According to r2SCAN, Y4Ga2N (I4/mmm) has a ħω_p of 2.22 eV, an RMS Fermi velocity of 3.20 ×10⁵ m/s, an interconnect figure of merit ρλ of 33.0 ×10⁻¹⁶ Ω m², a minimum plasma frequency of 1.96 eV, a plasma frequency along the direction where it is highest of 2.34 eV and a ρλ product along the best axis of 29.2 ×10⁻¹⁶ Ω m².
At the HSE06 level, AlCr5S8 (F-43m) shows a calculated smallest direct band-gap energy Eg,dir of 1.46 eV.
At the r2SCAN level, Li3Pm2ErSe6 (C2/m) shows an electron effective mass me* along the b direction of 0.42 m0, an electron effective mass along [100] of 0.42 m0 and an effective electron mass along c* of 0.53 m0.
At the r2SCAN level, TiCrGeC (P-3m1) shows a K0 of 159 GPa.